DFT results

Task: estimate the HSE06-D3(BJ)//r2SCAN+rVV10 result for the reaction O-InMe2* → O-In(CH2)* + CH4 (hydrogen transfer between ligands; following O-H* + InMe3 → O-InMe2* + CH4; the grafted In is bonded to one O and one OH of the surface) on α-cristobalite SiO2(101) with 4.9 single silanols per nm² (1.63 nm² cell) (remark: not checked against measurements; other bonds change too).
Answer: overall reaction energy, products separated 0.02 eV

Q: What does HSE06 give for a Rh_{Hf} center in monoclinic HfO2 (charge +1, spin 1, about C1 symmetry, nucleus: O with 1 Rh at 1.90 Å and 2 Hf at 2.09 to 2.17 Å, 1.9 Å from the atom with the most spin)?
A: The ¹⁷O A-tensor eigenvalue of smallest magnitude is 3.72 MHz, the intermediate-magnitude principal value of the ¹⁷O hyperfine tensor is 5.85 MHz, the ¹⁷O principal hyperfine coupling constant (largest in magnitude) is -29.8 MHz and the core correction A1c to the ¹⁷O Fermi-contact hyperfine coupling is 8.23 MHz.

Task: estimate the r²SCAN result for vacancy-assisted silver migration in TiSi (space group Pnma) (on Ti's site, paired with a vacancy of Ti, axes b < c < a).
Answer: net Bader charge of the Ag atom in the transition state -0.20 e, μ(Ag) at the transition state 0 μB, saddle-point relaxation volume 8.5 Å3, minimum Ag-Si distance at the transition state 2.54 Å and minimum Ag-Ti distance at the transition state 2.99 Å

Task: estimate the PBEsol on HSE06 geometries result for the V_{Ga}–Sc_{Ga} pair in wurtzite GaN (charge -1, spin 1, about Cs symmetry, nucleus: Sc with 4 N at 1.97 to 2.16 Å, part of the defect, 4.56 Å from the atom with the most spin) (remark: not checked against measurements; the sign means little, as η is near 1).
Answer: ⁴⁵Sc quadrupolar coupling constant CQ 22.7 MHz

Task: estimate the r2SCAN+rVV10 on rescaled r2SCAN geometries result for Cl trapped at a vacancy of B in TiB2 (space group P6/mmm) (Cl next to 3 B and 6 Ti) (remark: not checked against measurements).
Answer: ZPE-uncorrected E_bind(Cl_i–vacancy) with attraction taken as positive 6.49 eV and zero-point-corrected vacancy binding energy E_bind of interstitial Cl (ZPE from r2SCAN, positive when binding is favorable) 6.54 eV

Task: estimate the r2SCAN on HSE06 geometries result for a Be_{Al} center in wurtzite AlN (charge 0, spin 1/2, about C3v symmetry, nucleus: Be with 3 N at 1.72 Å, part of the defect, 2.57 Å from the atom with the most spin).
Answer: isotropic part of the beryllium-9 hyperfine coupling tensor 1.59 MHz, ⁹Be anisotropic hyperfine parameter b (A∥ = a + 2b) -0.51 MHz, e²qQ/h (⁹Be) 1.93 MHz and net spin within the atom's Voronoi cell 0.004 electrons

Task: estimate the r2SCAN on HSE06 geometries result for the O_{i}–Nb_{Zr} pair in monoclinic ZrO2 (space group P2_1/c) (charge -2, spin 1/2, about C1 symmetry, nucleus: Zr with 8 O at 2.08 to 2.52 Å, 3.39 Å from the atom with the most spin) (remark: not checked against measurements).
Answer: quadrupole interaction constant eQV_zz/h for zirconium-91 36.4 MHz

Q: What does HSE06 on r2SCAN geometries give for an O atom (neighbours Zn at 1.88 Å (which has 4 O), Zn at 1.95 Å (4 O), In at 2.14 Å (4 O); 2.34 Å from the defect) at an O vacancy with one H 2.6 Å away (charge -1; as H on metal; the missing O was bonded to 2 In and 2 Zn; the metals nearest to the vacant site are In at 1.6 Å, In at 1.9 Å, Zn at 2.6 Å, Zn at 2.7 Å and Zn at 2.9 Å) in a-In–Ga–Zn–O with cation ratio In:Ga:Zn = 5:1:6 (remark: such values missed their lab check; a learned potential made the glass; it may ionize in a larger cell; metals trap two of the electrons, and in HSE06 such forms are almost never as stable as charge +1)?
A: The electric quadrupole coupling constant C_Q of the O-17 nucleus is 4.48 MHz and the ηQ is 0.36.

Q: What does PBEsol ΔSCF on r2SCAN+rVV10 geometries give for a surface Ta atom (bonded to 5 O, and to Cl of the adsorbate; 1.9 Å below the adsorbate-free surface's top heavy atom) beside reacted HCl (split into Cl (on Ta) and H (on O)) on amorphous Ta2O5 surface with OH at an areal density of 4.7 nm⁻² (coverage 0.79 per nm²) (remark: its lab check passed, but had no case like this; one small patch, and a learned potential made the glass; the surface is metastable, as it has a lower form; its calibration, in a metal, may not carry over; other products may be lower; less sure for a transition metal in a compound)?
A: The Ta 4f7/2 core ionization energy (relative to the vacuum level of the surface with no adsorbate, calibrated using one experimental peak) is 30.52 eV.

Q: What does LAK ΔSCF on r2SCAN geometries give for a Zn atom (neighbours O at 1.94, 2.01 and 2.03 Å; H at 1.55 Å; nearest metal In at 2.91 Å; 1.55 Å from the defect) at interstitial H (charge -1; as H on metal; nearest metals Zn at 1.5 Å, Zn at 1.8 Å, Zn at 1.9 Å, Zn at 2.9 Å and Zn at 3.4 Å) in amorphous In-Ga-Zn oxide (In:Ga:Zn = 2:1:3) (remark: not checked against measurements; a learned potential made the glass; usually not the lowest form at this charge; includes a lasting rearrangement of the glass; without the cell's charged background, about 0.2 eV higher per unit of positive charge)?
A: The ΔEB(Zn 2p) with respect to the pristine-film Zn average is -0.04 eV.

Q: What does r²SCAN give for an H atom (neighbours Zn at 1.53 Å (which has 2 O); nearest O at 3.10 and 3.13 Å) at an O vacancy with one H 3.0 Å away (charge -1; as H on metal; the missing O was bonded to 2 In and 1 Zn; the metals nearest to the vacant site are In at 1.4 Å, In at 2.4 Å, Zn at 2.6 Å, Ga at 3.1 Å and In at 3.7 Å) in amorphous InGaZnO4 of low density (4.75 g/cm³) (remark: such values missed their lab check, which had only other elements; a learned potential made the glass; metals trap two of the electrons, and in HSE06 such forms are almost never as stable as charge +1)?
A: The C_Q(²H) is 0.074 MHz and the ηQ is 0.03.

Q: What does r²SCAN give for an O atom (bonded to 3 In and 1 Zn; 3.12 Å from the defect) at an O vacancy holding two H (charge +2; as one H on metal and a hydroxyl; the missing O was bonded to 3 In and 1 Zn; nearest metals Zn at 1.8 Å, In at 2.2 Å, In at 2.3 Å, In at 2.8 Å and In at 3.0 Å) in amorphous indium zinc oxide with an atomic In:Zn ratio of 1:1 (remark: not checked against measurements; a learned potential made the glass; without the cell's charged background, about 0.2 eV higher per unit of positive charge; with the core hole its sign may differ)?
A: The O 1s BE shift (initial state only) vs. mean O BE of the defect-free film is 0.45 eV and the ΔEB(O 1s, initial state) with respect to the same site in the defect-free cell is 0.12 eV.